First-principles data

Formula; Symmetry; Case; Method; Result
palladium boride Pd3B2; R-3c; -; HSE06; density of states within about 0.2 eV of the Fermi level 0.131 states/eV per atom
Ta2Al3Si; Fmmm; -; r²SCAN+SOC; density of states within about 0.2 eV of the Fermi level 0.270 states/eV per atom
barium magnesium germanide BaMg2Ge2; I4/mmm; -; WC; density of states within about 0.2 eV of the Fermi level 0.349 states/eV per atom
Al2GaN2P; P3m1; -; r²SCAN; "density of states within about 0.2 eV of the Fermi level 0.059 states/eV per atom; Drude plasma energy (in the basal plane) 1.739 eV; resistivity times mean free path, ρλ (mean over directions) 96.81 10⁻¹⁶ Ω m²; resistivity times mean free path, ρλ (in the basal plane) 74.41 10⁻¹⁶ Ω m²"
W3Cu2Al3 intermetallic; P3m1; -; HSE06; density of states within about 0.2 eV of the Fermi level 0.403 states/eV per atom
ScCu4Al intermetallic; F-43m; -; HSEsol; density of states within about 0.2 eV of the Fermi level 0.093 states/eV per atom
InCuSn intermetallic; F-43m; -; PBEsol; "density of states within about 0.2 eV of the Fermi level 0.367 states/eV per atom; mean Fermi velocity 11.53 10⁵ m/s; shear modulus (Hill average) 25.11 GPa; Young's modulus (Hill average) 67.56 GPa; elastic constant C11 113.1 GPa; elastic constant C12 52.55 GPa"
niobium indium boride Nb2InB2; Cmmm; -; r²SCAN+SOC; density of states within about 0.2 eV of the Fermi level 0.608 states/eV per atom
HfPtAg2 intermetallic; I4/mmm; at the lattice parameters of HfPtPd2; HSE06; "density of states within about 0.2 eV of the Fermi level 0.304 states/eV per atom; mean Fermi velocity 6.674 10⁵ m/s"
AuLi intermetallic; I4_1/amd; -; HSE06; "density of states within about 0.2 eV of the Fermi level 0.248 states/eV per atom; mean Fermi velocity 9.952 10⁵ m/s"
WMo intermetallic; Cmmm; -; TPSS; "density of states within about 0.2 eV of the Fermi level 0.534 states/eV per atom; mean Fermi velocity 7.686 10⁵ m/s"
Mo2Cr3Fe; R-3m; +3% uniaxial strain along [11-20]; r²SCAN; "density of states within about 0.2 eV of the Fermi level 1.388 states/eV per atom; energy relative to the unstrained cell 9.142 meV/atom; uniaxial stress, positive in tension 7.691 GPa"